Computed values

When the gas-phase dissociative ionization e⁻ + GaMe2(NMe2) → GaMe(NMe2) + CH3⁺ + 2 e⁻ is calculated with ωB97M-V//ωB97X-D3(BJ) (remark: not checked against measurements), the thermochemical threshold energy at 0 K is 13.04 eV. When fcc Cu Σ5 (310)[001] symmetric tilt grain boundary with O segregant (interstitial, 1.24 solute atoms/nm²) is calculated with PBEsol + Landauer transport (remark: the same calculation in r2SCAN missed its lab check on pure metals' clean boundaries), the specific resistance added to the clean boundary's is 0.151 fΩ m², the specific resistance is 0.303 fΩ m², the mean electron reflection probability is 25.8 % and the Landauer conductance per area is 0.8517 ×10¹⁵ S/m². When NO adsorbed on Si-terminated ZrSi2(021) (axes c < a < b) is calculated with rev-vdW-DF2 (remark: this method missed its lab check; the surface itself rearranges), the adsorption energy (negative if bound) is -2.88 eV and the formation energy (against NH3(g), H2O(g) and H2(g)) is 1.33 eV. We ran PBEsol on r2SCAN geometries on an extra Sr atom in hydrogenated amorphous silicon nitride (SiN:H) with 20% H (charge +2, Fermi level at mid-gap, mean over cells' lowest sites) (remark: not checked against measurements; the glass is a bond-switching model; the guest binds to a flaw of the glass in some cells) and found that its solution energy (against bulk Sr) is -1.72 eV and its solution energy (against a free Sr atom) is -3.53 eV.